Computed values

At the r²SCAN+rVV10 level, a gain peak (mostly the O-H stretch of OH bonded to Si) in the infrared difference spectrum (after less before, reacting groups only, field normal to the surface, 20 cm-1 line width) of the step O-HfCl3* + N2H4 → O-HfCl2(NHNH2)* + HCl (earlier: HfCl4 binds at O-H and loses Cl as HCl) on α-cristobalite SiO2(101) surface with 4.9 single silanol groups per nm² (1.6 nm² cell) (remark: such values missed their lab check in r2SCAN+rVV10; the product may have lower forms) shows a harmonic normal-mode frequency of 3826 cm^-1.
According to DFT (PBEsol), the band of the scissor of AsH2 bonded to Si (one mode per cell) at the reacting site after the step AsH3(g) → AsH2* + H* (at the two atoms of one dimer (bare Si and bare Si)) on Si(001)-2×1 surface without adsorbates (2.4 nm² cell) (remark: the product may have lower forms) has a harmonic normal-mode frequency of 926 cm^-1.